Formula  Space group  Case  Method  Remark  Result
a-InGaZnO4 cooled at a rate of 3 × 10¹² K/s  -  O atom (bonded to 1 In and 2 Ga; 2.92 Å from the defect) at an O vacancy holding two H (charge 0; as two H on metals; the missing O was bonded to 2 In and 1 Ga; nearest metals Ga at 1.9 Å, In at 2.0 Å, In at 2.5 Å, Zn at 3.1 Å and Ga at 3.4 Å)  LAK on r2SCAN geometries  such values missed their lab check; a learned potential made the glass  ¹⁷O C_Q 5.99 MHz
amorphous multicomponent oxide with In, Ga and Zn cations in a mole ratio of 1:3:6  -  In atom (neighbours O at 2.11, 2.14, 2.18, 2.22, 2.23 and 2.30 Å; nearest metal Zn at 3.13 Å; 2.89 Å from the defect) at interstitial H (charge +1; as a hydroxyl; nearest metals Ga at 2.3 Å, Zn at 2.5 Å, In at 2.6 Å, In at 2.9 Å and Ga at 2.9 Å)  HSE06 on r2SCAN geometries  such values missed their lab check, which had only other elements; a learned potential made the glass  indium-115 quadrupolar coupling C_Q -198 MHz; asymmetry parameter of the nuclear quadrupole interaction 0.36
In3S4  Fd-3m  geometry optimized at the r²SCAN level  r2SCAN with spin–orbit coupling + Boltzmann transport with a constant mean free path  not checked against measurements  transverse ordinary magnetoresistance Δρ/ρ_0 (three-axis mean, B × mean free path = 100 T·nm) 0.22 %; transverse ordinary magnetoresistance Δρ/ρ_0 (three-axis mean, B × mean free path = 1000 T·nm) 11 %; relative resistivity change from orbital motion in a longitudinal magnetic field, averaged over three axes at Bℓ = 100 T nm 0.18 %; relative resistivity change from orbital motion in a longitudinal magnetic field, averaged over three axes at Bℓ = 1000 T nm 7.3 %
Si(100)-(2×1) surface with every surface dimer terminated by one H per atom  -  etch step (*Si)2(*SiH)SiH + H2O(g) + H2O(g) → (*Si)2SiH(OH) + *SiH2 + H2O(g) (H2O breaking the Si-Si dimer bond, with a second H2O as the proton's relay), 1.18 nm² surface cell  ωB97M-V//r2SCAN+rVV10  r2SCAN+rVV10 missed its lab check on barriers  activation energy from the adsorbed state 1.29 eV; energy of the TS referenced to the separated reactants 0.73 eV; activation energy of the reverse reaction, measured from the adsorbed products 1.90 eV
amorphous SiO2 with 4.1 OH/nm²  -  reaction O-H* + MoO2Cl2 → O-MoO2Cl* + HCl at a full inhibitor layer of butanoic acid (bound by nPrCOOH + OH* → C4H7O2* + H2O; 3.4 per nm²), in-plane cell area 1.45 nm², pressure of the gas 10 Pa  transition-state theory on ωB97M-V//r2SCAN+rVV10  not checked against measurements; an unconfirmed saddle; one patch of a glass that a learned potential made; the slab has a lower form; with estimated vibrations  Arrhenius parameter E_a for the rate constant from the adsorbed state at 400 °C 1.62 eV; log10[k(400 °C)/s⁻¹] for the adsorbed precursor state reacting 1.1; log k_b (base 10, backward reaction, s⁻¹) at 400 °C 11.6; lg of the reactive collision probability at the surface at 400 °C -10.6
zincblende ZnS  F-43m  Zn monovacancy (VZn), lowest formation energy configuration for each q  r2SCAN  not checked against measurements  (0/2-) defect level above the top of the valence band 0.38 eV; pressure derivative of the (0/-2) level position above the valence-band maximum -30 meV/GPa; rate of change with pressure of E_C − E_T for the (0/-2) level 88 meV/GPa
amorphous HfO2 with 6.7 OH groups/nm²  -  surface O atom (bonded to 3 Hf; 3.9 Å below the adsorbate-free surface's top heavy atom) beside intact adsorbed Si(OEt)4, coverage 0.84 × 10¹⁴ cm⁻²  r2SCAN ΔSCF on r2SCAN+rVV10 geometries  its lab check passed, but had no case like this; one small patch, and a learned potential made the glass; a bond of the surface opens  O 1s core ionization energy (relative to the vacuum level of the surface with no adsorbate, calibrated using one experimental peak) 534.11 eV; oxygen 1s core-electron binding energy shift (ΔCEBE) from the same level in the substrate -0.24 eV; initial-state contribution to the substrate-referenced oxygen 1s binding-energy shift -0.33 eV; core-hole screening contribution to the O 1s BE shift relative to the substrate signal 0.09 eV
6-atom W cluster on TiN(111) capped by 1 ML O occupying the N sites of the following layer  -  minimum-energy configuration found, non-reacted with the surface  r2SCAN+rVV10  this method missed its lab check; rests on an intact structure that is metastable against reacting with the surface; an idealized termination  binding energy relative to separate adsorbed clusters of 4 and 2 atoms (positive if bound) 4.00 eV; binding energy relative to separate adsorbed clusters of 3 and 3 atoms (positive if bound) 4.75 eV
reaction Ru(chd)* + O* → Ru(cyclo[CH2CHCHCHCHCH])* + OH* on Ru(0001)  -  chd: 1,3-cyclohexadiene  harmonic transition-state theory on rev-vdW-DF2  this method missed its lab check on barriers  lg(k_f/s⁻¹) at 200 °C, site-normalised, unit coverages 0.5; lg(k_f/s⁻¹) at 300 °C, site-normalised, unit coverages 2.7; lg(k_f/s⁻¹) at 400 °C, site-normalised, unit coverages 4.3; log10 of the site-normalized backward rate constant in s⁻¹ at unit coverages, 300 °C 4.9
fcc Ir Σ3(111)[1-10] symmetrical tilt grain boundary with Cl solute  -  solute coverage of one atom per 0.77 nm²  RPBE  only its sign in r2SCAN was checked against measurements  Rice-Wang change in cleavage work per impurity atom (negative when embrittling), impurity left in place on cleavage -4.56 eV
Ga2O3 (amorphous)  -  Ga atom (neighbours O at 1.85, 1.85, 1.92, 1.93 and 2.14 Å; nearest metal Ga at 2.93 Å; 4.98 Å from the defect) at an O vacancy holding one H (charge 0; as H on metal; the missing O was bonded to 3 Ga; nearest metals Ga at 1.7 Å, Ga at 1.8 Å, Ga at 1.9 Å, Ga at 3.3 Å and Ga at 3.3 Å)  LAK on r2SCAN geometries  a learned potential made the glass; this form is never the stable one in HSE06  N_s↑ − N_s↓ in the atom's PAW sphere 0.003 electrons; p-orbital spin population in the atom's PAW sphere 0.002 electrons; on-site d spin population (PAW sphere) 0.001 electrons
β-Si3N4(0001) with surface group densities of 6.0 nm⁻² for OH and 6.0 nm⁻² for NH  -  etch step (*N)SiF3 + HF(g) + NH3(g) → *NH + NH3(g) + SiF4(g) (HF breaking the last Si-N back bond, with NH3 as the proton's relay; once the site has reacted with 2 HF), 1.50 nm² surface cell  HSE06-D3(BJ)//r2SCAN+rVV10  one edge is a state of the slab's back; the surface is metastable, as it has a lower form  calculated E_g of the thin slab before reaction, surface states included 5.02 eV; highest occupied level of the slab relative to the vacuum level before reaction -7.11 eV; E_LUMO (slab, before reaction, vs. vacuum) -2.09 eV; calculated HOMO–LUMO gap of the thin slab after the step (including surface states, any gaseous product removed) 5.04 eV; E_HOMO − E_vac of the slab (after the step, any gaseous product desorbed) -6.51 eV; bottom of the slab's unoccupied states relative to vacuum at the end of the step, with any evolved gas removed -1.47 eV
the reaction CHCHCHCCH* → CHCCHCHC* + H* on Cu(111)  -  -  optB88-vdW//rev-vdW-DF2  not checked against measurements  ΔE_rxn (species adsorbed separately) 0.51 eV
p(2×2) asymmetric-dimer structure of clean Ge(100)  -  GeCl4 adsorbed, 1.28 nm² supercell  transition-state theory on optB88-vdW//r2SCAN+rVV10  not checked against measurements  activation energy of non-dissociative desorption at 250 °C (Arrhenius) 0.45 eV; log10 of the rate coefficient for molecular desorption in s⁻¹ at 150 °C 10.3; log10 of the rate coefficient for molecular desorption in s⁻¹ at 250 °C 11.4; log10 of the rate coefficient for molecular desorption in s⁻¹ at 350 °C 12.1; log10 of the rate coefficient for molecular desorption in s⁻¹ at 450 °C 12.5
CH2CCHC(CH2)O(ads) → CH2CCHCCH2(ads) + O(ads) on the Mo(111) surface  -  -  RPBE//rev-vdW-DF2  not checked against measurements  ΔE_rxn (species adsorbed separately) -0.46 eV
Al3Y  P63/mmc  off-center C on Al's site  RPBE  not checked against measurements  formation energy relative to the most stable C site in the extreme Al-rich limit, where a native defect has zero formation energy 2.07 eV; formation energy relative to the most stable C site in the extreme Y-rich limit, where a native defect has zero formation energy 1.04 eV; formation energy above that of the most favorable C site, for chemical potentials at the middle of their allowed range 1.55 eV